We ran DFT-PBEsol on a (110) slab of GaMn2Zn (No. 225) (6.2 Å film) and found that its density of states within about 0.2 eV of the Fermi level is 0.710 states/eV per atom, its spin polarisation near the Fermi level is -49.64 % and its largest spin moment on one atom is 3.007 μB.

When CuPdSn (No. 139) is calculated with r2SCAN+SOC, the density of states within about 0.2 eV of the Fermi level is 0.351 states/eV per atom.

When the (0001) surface of Mg3Hf3Zr (P63/m) (4.9 Å film) is calculated with N12, the density of states within about 0.2 eV of the Fermi level is 1.150 states/eV per atom.

When a thin film exposing the (101) face of BaIn3Sr2 (about 8 Å thick ({310} on the underlying cubic axes), with Tl for the outermost In) is calculated with HSE12s, the density of states within about 0.2 eV of the Fermi level is 0.578 states/eV per atom.

When AlCu3Ti2 (No. 65) is calculated with TASK, the density of states within about 0.2 eV of the Fermi level is 0.537 states/eV per atom, the spin polarisation near the Fermi level is 20.83 % and the largest spin moment on one atom is 0.816 μB.

We ran DFT (LDA) on the (111) surface of Rh3Ga (Pm-3m) (6.6 Å film) and found that its density of states within about 0.2 eV of the Fermi level is 1.196 states/eV per atom.

We ran DFT-HSE06 on a (001) slab of As2Ni4Y (No. 136) (7.5 Å film) and found that its density of states within about 0.2 eV of the Fermi level is 0.592 states/eV per atom.

We ran DFT-r2SCAN on a (10-11) slab of Co4Cu (No. 166) (6.4 Å film) and found that its density of states within about 0.2 eV of the Fermi level is 0.756 states/eV per atom, its spin polarisation near the Fermi level is -62.26 % and its largest spin moment on one atom is 2.087 μB.

We ran DFT-PBEsol on a (11-20) slab of InLaPdPt (No. 160) (6.9 Å film) and found that its density of states within about 0.2 eV of the Fermi level is 0.664 states/eV per atom.

When LaPdAuSn2 (P4/nmm) is calculated with HSE12, the density of states within about 0.2 eV of the Fermi level is 0.305 states/eV per atom.

We ran DFT-r2SCAN on a (100) slab of CaSr5Zn6 (No. 65) (8.0 Å film) and found that its density of states within about 0.2 eV of the Fermi level is 0.852 states/eV per atom.

We ran r2SCAN+SOC on RuTaV2 (No. 216) and found that its density of states within about 0.2 eV of the Fermi level is 0.639 states/eV per atom and its mean Fermi velocity is 4.316 10⁵ m/s.

When a (001) slab of Ag5In2Sn2 (No. 2) (11.2 Å film) is calculated with PBEsol+D3+SOC, the density of states within about 0.2 eV of the Fermi level is 0.327 states/eV per atom.

When a (001) slab of IrSiSr (No. 198) (9.7 Å film) is calculated with DFT (LDA), the density of states within about 0.2 eV of the Fermi level is 0.418 states/eV per atom.

When Al4FeMn (No. 123) is calculated with DFT-PBEsol, the density of states within about 0.2 eV of the Fermi level is 0.381 states/eV per atom, the spin polarisation near the Fermi level is -73.46 %, the shear modulus (Hill average) is 103.0 GPa, the Young's modulus (Hill average) is 252.3 GPa, the elastic constant C11 is 243.3 GPa and the elastic constant C12 is 121.2 GPa.

We ran DFT-PBEsol on TaNb4Mn5 (P4/mmm) and found that its density of states within about 0.2 eV of the Fermi level is 0.320 states/eV per atom.

We ran DFT-r2SCAN on FeB-type titanium monosilicide and found that its density of states within about 0.2 eV of the Fermi level is 0.275 states/eV per atom.

When a (110) slab of CuNi2Ti (No. 123) (4.3 Å film) is calculated with DFT-PBEsol, the density of states within about 0.2 eV of the Fermi level is 0.567 states/eV per atom.

We ran BEEF-vdW on a (110) slab of TiW (No. 67) (3.9 Å film) and found that its density of states within about 0.2 eV of the Fermi level is 1.829 states/eV per atom.

We ran DFT-HSE06 on a (110) slab of AlCo2Ir (No. 123) (3.7 Å film) and found that its density of states within about 0.2 eV of the Fermi level is 0.212 states/eV per atom, its spin polarisation near the Fermi level is 15.64 % and its largest spin moment on one atom is 1.862 μB.

When a (11-20) slab of BaGa2Pt (No. 166) (6.4 Å film) is calculated with DFT-r2SCAN (remark: doubtful), the density of states within about 0.2 eV of the Fermi level is 0.861 states/eV per atom.

We ran r2SCAN+D3(BJ)+SOC on a (110) slab of AgHf2Nb (No. 123) (4.8 Å film) and found that its density of states within about 0.2 eV of the Fermi level is 1.369 states/eV per atom.

We ran mBEEF on AlIn2N2P (No. 44) and found that its density of states within about 0.2 eV of the Fermi level is 0.128 states/eV per atom.

When a (10-10) slab of NiPdSn2 (No. 164) (13.9 Å film) is calculated with HSE12s, the density of states within about 0.2 eV of the Fermi level is 0.413 states/eV per atom.

When the (110) surface of BaAg2Sb2 (P4/nmm) (4.8 Å film) is calculated with DFT-PBEsol, the density of states within about 0.2 eV of the Fermi level is 0.430 states/eV per atom.

When the (0001) surface of TaRh3 (P63/mmc) (6.6 Å film) is calculated with DFT-HSE06, the density of states within about 0.2 eV of the Fermi level is 0.623 states/eV per atom.

When Nb4WMo5 (P4/mmm) is calculated with DFT-r2SCAN, the density of states within about 0.2 eV of the Fermi level is 0.566 states/eV per atom.

When the (100) surface of Fe8Al2Si (C2/m) (5.0 Å film) is calculated with DFT-HSE06, the density of states within about 0.2 eV of the Fermi level is 0.225 states/eV per atom, the spin polarisation near the Fermi level is -2.12 % and the largest spin moment on one atom is 3.141 μB.

We ran DFT-r2SCAN on the (001) surface of VMoTaO6 (P-421m) (17.1 Å film) and found that its density of states within about 0.2 eV of the Fermi level is 0.265 states/eV per atom.

When a (100) slab of Au2Pd5Sb (No. 139) (8.2 Å film) is calculated with DFT-PBEsol (remark: doubtful), the density of states within about 0.2 eV of the Fermi level is 0.606 states/eV per atom.

When a (010) slab of Nb4Ni (No. 69) (6.4 Å film) is calculated with SOGGA, the density of states within about 0.2 eV of the Fermi level is 1.219 states/eV per atom.

When a (11-20) slab of CuOSZn (No. 156) (10.0 Å film) is calculated with DFT-PBEsol, the density of states within about 0.2 eV of the Fermi level is 0.523 states/eV per atom.